DFT results

Experiment gives GaN (P63mc) a hole mass of 0.6 m_e (density-of-states). We ran r2SCAN+D3(BJ) on cubic GaN and found that its harmonic average of the effective mass of holes over crystal directions is 0.369 m₀.

When Br₃Cl₃Ge₂Rb₂ [P-4m2] is calculated with PBE, the harmonic average of the effective mass of holes over crystal directions is 0.041 m₀.

When α-BrSe (pressurized to 2 GPa) is calculated with r2SCAN, the harmonic average of the effective mass of holes over crystal directions is 0.466 m₀.

When Ge₅N₈Si [R-3m] is calculated with r2SCAN+rVV10, the harmonic average of the effective mass of holes over crystal directions is 0.764 m₀.